First-principles data

Task: estimate the MACE-MPA-0 (machine-learned potential) result for AlB3As4 (space group R3m) (at 4 GPa) (remark: without LO-TO splitting).
Answer: highest-frequency Γ mode without LO–TO splitting 529 cm-1

Task: estimate the PBEsol result for CuZr₃N₄ (space group I4/mmm) (remark: without LO-TO splitting).
Answer: highest-frequency Γ mode without LO–TO splitting 505 cm-1

Q: What does MACE-MPA-0 (machine-learned potential) give for TaAg2Cu3 (space group P4mm) (remark: without LO-TO splitting)?
A: The highest-frequency Γ mode without LO–TO splitting is 198 cm-1.

Task: estimate the PBEsol result for CaSnTe₂ (space group R-3m) (remark: without LO-TO splitting).
Answer: highest-frequency Γ mode without LO–TO splitting 183 cm-1

Task: estimate the HISS result for La₄Hg₃Zn (space group P4/mmm) (at 8 GPa) (remark: without LO-TO splitting).
Answer: highest-frequency Γ mode without LO–TO splitting 148 cm-1

Q: What does r²SCAN give for antiperovskite La3InO (space group Pm-3m) (remark: without LO-TO splitting)?
A: The highest-frequency Γ mode without LO–TO splitting is 333 cm-1.

Task: estimate the MACE-MPA-0 (machine-learned potential) result for Zr2NbTiSi4 (space group Pm) (remark: without LO-TO splitting).
Answer: highest-frequency Γ mode without LO–TO splitting 388 cm-1

Task: estimate the PBEsol+U result for ZnCdO2 (space group P4/mmm) (+1.2% uniaxial strain along [001]) (remark: without LO-TO splitting).
Answer: highest-frequency Γ mode without LO–TO splitting 488 cm-1

Task: estimate the r²SCAN result for GaAlN₂ (space group P4/nmm) (+1.5% shear strain between [110] and [001]) (remark: without LO-TO splitting).
Answer: highest-frequency Γ mode without LO–TO splitting 752 cm-1

Task: estimate the LDA result for Ta₂CrCo (space group Fm-3m) (remark: without LO-TO splitting).
Answer: highest-frequency Γ mode without LO–TO splitting 270 cm-1

Q: What does PBEsol give for Nb₄Mo (space group I4/m) (-0.5% biaxial strain in the (001) plane) (remark: without LO-TO splitting)?
A: The highest-frequency Γ mode without LO–TO splitting is 227 cm-1.

Q: What does r²SCAN give for VPd₂Ag (space group P4/mmm) (remark: without LO-TO splitting)?
A: The highest-frequency Γ mode without LO–TO splitting is 276 cm-1.

Q: What does r2SCAN+D4 give for NaSrAlH₆ (space group F-43m) (remark: without LO-TO splitting)?
A: The highest-frequency Γ mode without LO–TO splitting is 1591 cm-1.

Task: estimate the MACE-MPA-0 (machine-learned potential) result for ScPtCuZn (space group I-4m2) (on the lattice of ScPtPdZn) (remark: without LO-TO splitting).
Answer: highest-frequency Γ mode without LO–TO splitting 221 cm-1

Task: estimate the PET-OMat-S (machine-learned potential) result for CdZn3S2Se2 (space group Amm2) (remark: without LO-TO splitting).
Answer: highest-frequency Γ mode without LO–TO splitting 285 cm-1

Q: What does PBEsol give for TaCoIrAl (space group Pmmm) (on the lattice of TaRuIrAl) (remark: without LO-TO splitting)?
A: The highest-frequency Γ mode without LO–TO splitting is 320 cm-1.

Task: estimate the r2SCAN+D3(BJ) result for RbInSbH (space group P3m1) (remark: without LO-TO splitting).
Answer: highest-frequency Γ mode without LO–TO splitting 1440 cm-1

Q: What does MACE-MPA-0 (machine-learned potential) give for ThCr2Si2-type SrCo₂Si₂ (-1% biaxial strain in the (001) plane) (remark: without LO-TO splitting)?
A: The highest-frequency Γ mode without LO–TO splitting is 330 cm-1.

Q: What does SevenNet-0 (machine-learned potential) give for CdMg₅S₄Te₂ (space group P3m1) (remark: without LO-TO splitting)?
A: The highest-frequency Γ mode without LO–TO splitting is 348 cm-1.

Task: estimate the PBEsol result for TaAu (space group P4/nmm) (remark: without LO-TO splitting).
Answer: highest-frequency Γ mode without LO–TO splitting 149 cm-1

Task: estimate the r²SCAN result for WVO₄ (space group Imm2) (remark: doubtful; without LO-TO splitting).
Answer: highest-frequency Γ mode without LO–TO splitting 851 cm-1

Q: What does r²SCAN give for L12 TaRh₃ (+2.4% uniaxial strain along [001]) (remark: without LO-TO splitting)?
A: The highest-frequency Γ mode without LO–TO splitting is 226 cm-1.

Q: What does r²SCAN give for Ag₂Al₂SSe₃ (space group C2) (remark: without LO-TO splitting)?
A: The highest-frequency Γ mode without LO–TO splitting is 419 cm-1.

Q: What does PBEsol give for Lu₂CrAuC (space group P4/mmm) (at 4 GPa) (remark: without LO-TO splitting)?
A: The highest-frequency Γ mode without LO–TO splitting is 698 cm-1.